Calculated properties

Crystal & System & Functional & Remark & Mean energy change per solute atom on segregation from its lowest-energy site in bulk CuAl2 (negative if trapped) [eV] \\
\hline
O at the asymmetric 31° grain boundary (-5 -3 4)/(-3 2 1) in θ-CuAl2 & lowest arrangement found, 5.44 solute atoms per nm² & RPBE & not checked against measurements; the solute changed the boundary's structure & -0.37 \\